DFT results

With PBE, we obtain for B11 CuTi an a of 3.123 Å, a c lattice constant of 5.926 Å, a mass per unit volume of 6.402 g/cm³, an average distance from each atom to its closest neighbor of 2.606 Å, a shortest Cu–X distance (X in the first shell) of 2.568 Å and a maximum first-shell Cu–neighbour separation r$_{max}$ of 3.161 Å. When it is measured, a = 3.107, c = 5.919 Å (γ, B11). When CuTi (amorphous) is measured, the density is 6.25 g/cm³.
Calculations on 2H-WS2 (P63/mmc) (+1.5% biaxial strain in the (0001) plane) with optB88-vdW yield a frequency of the lowest Γ-point optical mode (negative values denote imaginary frequencies) of 26.94 cm-1.